Relaxed structures from a DFT study of tricarbonyl(1,3-cyclohexadiene)ruthenium adsorbed on bare Mo(110)

They can include metastable forms and reference structures, such as a clean host or a free molecule. Learned potentials proposed many of the starting structures, and made any amorphous part.

A slab (C9H8Mo64O3Ru), relaxed in r2SCAN+rVV10 with the first 32 atoms held:
85
Lattice="10.8912 0 0 -3.6304 10.2683 0 0 0 28" pbc="T T F"
Mo 0.908 1.284 5
Mo 3.63 1.284 5
Mo 6.353 1.284 5
Mo 9.076 1.284 5
Mo 0 3.851 5
Mo 2.723 3.851 5
Mo 5.446 3.851 5
Mo 8.168 3.851 5
Mo -0.908 6.418 5
Mo 1.815 6.418 5
Mo 4.538 6.418 5
Mo 7.261 6.418 5
Mo -1.815 8.985 5
Mo 0.908 8.985 5
Mo 3.63 8.985 5
Mo 6.353 8.985 5
Mo 0 0 7.223
Mo 2.723 0 7.223
Mo 5.446 0 7.223
Mo 8.168 0 7.223
Mo -0.908 2.567 7.223
Mo 1.815 2.567 7.223
Mo 4.538 2.567 7.223
Mo 7.261 2.567 7.223
Mo -1.815 5.134 7.223
Mo 0.908 5.134 7.223
Mo 3.63 5.134 7.223
Mo 6.353 5.134 7.223
Mo -2.723 7.701 7.223
Mo 0 7.701 7.223
Mo 2.723 7.701 7.223
Mo 5.446 7.701 7.223
Mo 0.886 1.283 9.448
Mo 3.596 1.261 9.428
Mo 9.039 1.273 9.438
Mo 5.479 3.897 9.407
Mo 1.851 6.41 9.444
Mo 4.548 6.427 9.444
Mo 7.277 6.44 9.43
Mo -1.838 8.971 9.421
Mo 6.361 1.28 9.456
Mo 0.023 3.836 9.473
Mo 2.734 3.838 9.495
Mo 8.165 3.861 9.485
Mo -0.882 6.413 9.465
Mo 0.898 8.989 9.48
Mo 3.618 8.997 9.466
Mo 6.335 8.994 9.452
Mo 4.579 2.546 11.484
Mo 0.003 7.694 11.547
Mo 2.643 0.009 11.608
Mo 8.088 0.036 11.592
Mo 9.978 2.541 11.592
Mo -1.792 5.234 11.61
Mo 6.344 5.188 11.644
Mo 2.712 7.668 11.572
Mo 5.441 7.693 11.579
Mo 8.162 7.714 11.559
Mo -3.616 10.253 11.573
Mo 7.298 2.597 11.691
Mo 0.901 5.118 11.666
Mo 3.673 5.166 11.681
Mo 1.815 10.221 11.703
Mo 1.769 2.535 11.837
C 3.601 1.453 13.018
C 5.127 3.999 13.104
O 6.463 3.914 13.334
O 3.948 0.21 13.352
C 0.172 3.444 13.47
C -0.283 4.878 13.514
H -0.71 2.719 13.588
H -1.423 4.851 13.563
Ru 3.559 3.2 13.922
H 2.227 5.912 14.297
C 1.203 3.022 14.413
H -0.046 6.738 14.594
H 1.142 1.992 14.748
C 0.147 5.671 14.75
C 1.621 5.437 15.081
C 1.928 3.956 15.207
C 4.478 2.686 15.467
H -0.463 5.354 15.608
H 1.884 5.939 16.014
H 2.147 3.615 16.213
O 5.08 2.315 16.375
